DFT results

DFT-r2SCAN gives AuGa (Cmcm) a ρλ product along the least favorable axis of 13.9 ×10⁻¹⁶ Ω m².